Calculated properties

According to PBEsol at r²SCAN's lattice, a defect pair of a N-for-O substitution and a H interstitial defect in polar orthorhombic HfO2 (Pca21) (charge 0, at a 3-fold site of O, C1 symmetry, local vibrational mode: the 2nd highest of 3, a bend or wag of H across its bond to N) has a harmonic vibrational wavenumber of 897 cm⁻¹.

According to transition-state theory on optB88-vdW//r²SCAN+rVV10, the reaction [C5H14NSi]* + AlMe3 → Me* + [C5H14NSi]AlMe2* (AlMe3 = trimethylaluminium) at a full inhibitor layer of (dimethylamino)trimethylsilane (bound by SiMe3(NMe2) → SiC5H14N* + ½ H2; 2.0 per nm²) on clean (110) surface of tungsten (surface cell area 1.48 nm², p = 10 Pa) (remark: not checked against measurements; from a constrained structure, not a true saddle; with estimated vibrations) has a log10 of the rate constant from the adsorbed state in s⁻¹ at 250 °C of 9.3.

According to r²SCAN+rVV10, the Ga2Se3 analogue of monolayer α-In2Se3 (at -4% biaxial strain, in a form with sixfold metals and the middle anion centred (AbCaB), on the polar form's lattice) (remark: not checked against measurements) has a relative energy with respect to the polar structure of 285.48 meV per 5-atom cell.

According to HSE06, a Cr-for-Al substitution in alpha-Al2O3 (R-3c) (total magnetic moment 2 μB for q = +1 and 3 μB for q = 0) (remark: such values missed their lab check) has an E_rel (q = +1, from the q = 0 geometry) of 1.09 eV, a Huang-Rhys parameter for charge state +1, from the relaxed geometry of charge state 0 of 12, an effective mode energy in charge state +1, one-dimensional +1/0 configuration coordinate of 83 meV, an E_rel (q = 0, from the q = +1 geometry) of 1.16 eV, a Huang-Rhys parameter for charge state 0, from the relaxed geometry of charge state +1 of 13 and an effective mode energy in charge state 0, one-dimensional +1/0 configuration coordinate of 84 meV.

According to r²SCAN on HSE06 geometries, a Mn-for-Ga substitution in wurtzite GaN (P63mc) (defect charge -1, electron spin 5/2, point symmetry close to C_3v) has a total net spin on gallium atoms of 0.13 electrons, a total net spin on manganese atoms of 4.48 electrons and a total net spin on nitrogen atoms of 0.39 electrons.

According to r2SCAN, 3C-SiC (space group F-43m) with 1.56% of the C atoms replaced by In (7.6×10²⁰ cm⁻³) (periodic charge-neutral doping, pristine r2SCAN lattice constants, SOC not included) (remark: not checked against measurements) has an In character at the bottom of the conduction band of 2.5 % and a conduction-band-edge spin splitting ΔEc (minority − majority) of 0.009 eV.

At the r²SCAN+rVV10 level, initially bare Al(111), after adsorbing 10.9 H per nm² (0.83 nm² cell) (remark: a rebuilt layer, which a real surface needn't reach) shows an initial mean Bader charge on lifted surface Al with 4 bonds to added H of 0.01 e, a mean Bader charge after the modification, lifted surface Al bonded to 4 H of the added atoms of 2.29 e, a pre-modification mean bond distance of intact back bonds to Al for lifted surface Al coordinated by 4 added H of 2.820 Å and an avg. d(Al–Al) of intact backbonds after modification (lifted surface Al bound to 4 added H) of 3.027 Å.

At the r2SCAN level, monoclinic (P21/c) ZrO2 with Y on 12.5% of the cation sites and compensating vacancies on 3.12% of the O sites, with the dopants filling adjacent cation planes in turn, normal to the polar phase's c axis (stress-free, Zr28Y4O62 cell) (remark: not checked against measurements; the polar phase is strongly distorted) shows an energy relative to the polar orthorhombic Pca2_1 phase of -20.6 meV per formula unit.

According to PBEsol, the Si solute–vacancy exchange jump into a neighboring Rh site of Rh (Fm-3m) (migration path of 2.69 Å, initial-to-final site vector (0, 0.5, 0.5) in crystal coordinates) (remark: not checked against measurements) has a migration barrier of 0.54 eV.

At the transition-state theory on rev-vdW-DF2//r²SCAN+rVV10 level, MoCl5 adsorbed on Cu2O(100) with a bridging OH density of 5.6 nm⁻², as a model of the native oxide on Cu (surface cell area 1.43 nm², p = 10 Pa) (remark: not checked against measurements; an electron probably moves on adsorption; includes a rearrangement of the surface) shows a common logarithm of the fraction of sites occupied by the intact molecule at equilibrium at 250 °C, disregarding reactions of 0.0.

According to rev-vdW-DF2 on r²SCAN+rVV10 geometries, one CO2 molecule in Si4O5N2 in non-crystalline form (lowest-energy interstitial site of one cell, centre 2.7 Å from the nearest pristine host atom, shortest contact with the host C···O 2.74 Å) (remark: not checked against measurements; a learned potential made the glass; for the intact gas, which may also react with the glass) has a ΔE_sol (free gas → dissolved state, negative if exothermic) of -0.27 eV.

At the rev-vdW-DF2 level, the band of the antisymmetric deformation of CH3 bonded to N (mixed with the umbrella of CH3 bonded to N; the lower in wavenumber of 2 such; 2 modes per cell) at the reacting site after the step SiMe3(NMe2) → SiMe3* + NMe2* on bare AlN(10-10) (cell area 0.9 nm²) (remark: not checked against measurements; the product may have lower forms) shows an IR intensity per cell with the field normal to the surface of 2.1 km/mol.

At the HISS level, an In dangling bond (backed by two P and one O) near the interface of Al2O3 on In-terminated InP(001) (0.5 Å into the InP from interface 1, the upper cation-terminated (001) face of InP against Al2O3, total charge +1, reaction: In-H + H in a bond of the channel → bare In + H2) (remark: one path at one site in one model; the bonds that change differ from those named; an end point may not be fully relaxed; not checked against measurements) shows a forward reaction barrier of 1.61 eV, a backward barrier of 1.31 eV and an energy change of the reaction (products minus reactants) of 0.30 eV.

According to HSE06-D3(BJ)//r²SCAN+rVV10, the reaction Ru(PhEt)(Et-chd·H)* + H2 → RuH(PhEt)(Et-chd·H)* + H* (with that H on an atom that held the fragment) on OH-terminated amorphous TiO2 (4.1 groups/nm²) bearing O-Ru(PhEt)(Et-chd·H)* formed from Ru(PhEt)(Et-chd) and O-H* (1.46 nm² supercell) (remark: not checked against measurements; a lower path may exist; one patch of a glass that a learned potential made; the precursor's own reaction is doubtful) has an activation energy from the adsorbed state of 1.08 eV and a transition-state level, with the zero of energy at the separated reactants of 0.96 eV.

At the ωB97M-V//r²SCAN+rVV10 level, the reaction O-H* + HfCl4 → O-HfCl3* + HCl at a full inhibitor layer of (dimethylamino)trimethylsilane (bound by SiMe3(NMe2) + H* → SiC3H9* + C2H7N; 3.4 per nm²) on amorphous InGaZnO4 with 6.9 OH per nm² (1.16 nm² cell) (remark: not checked against measurements; from a constrained structure, not a true saddle; one patch of a glass that a learned potential made; the slab has a lower form; the true top may be higher) shows a transition-state level, with the zero of energy at the separated reactants of 1.20 eV, an activation energy from the adsorbed state of 1.63 eV and a ΔETS = ETS(with inhibitor) − ETS(without inhibitor), best site on each surface of 2.97 eV.

At the r2SCAN level, the Σ59 (7-13)[11-2] symmetric tilt grain boundary in CsCl-type NiAl (remark: not checked against measurements) shows an interfacial energy of the grain boundary of 1.327 J m-2 and an excess volume per area, ΔV/A of 0.35 Å.